formula; system; theory; basal-plane ρλ [10⁻¹⁶ Ω m²]; ρλ along the c-axis [10⁻¹⁶ Ω m²]; ΔE vs. the undeformed cell [meV/atom]; uniaxial tensile stress (negative in compression) [GPa]
B1 zirconium nitride; -1.5% uniaxial strain along [111]; PBEsol; 6.577; 6.721; 2.804; -5.005